Hf3Ti5V (10-10) in P-62m by PET-MAD, on structures that it relaxed and DFT didn't (remark: on (10−10), C next to Hf and Ti, H to Ti) -> dissociative adsorption barrier of gas-phase CH4 (MLIP, on MLIP-relaxed structures) 0.00 eV, energy of the CH4 dissociation transition state, optimised and evaluated with a machine-learned interatomic potential 0.00 eV
Co3B in Pnma, (010) surface by r²SCAN -> surface energy γ 2.9 J/m²
NaAs4S6Br in C2/m by HSE06+D3 -> formation energy per atom -0.3 eV/atom
Na2La2Hg3 in I4/mmm by r2SCAN+rVV10 (remark: the magnetic order is undecided) -> net spin moment 0.1 Bohr magnetons per atom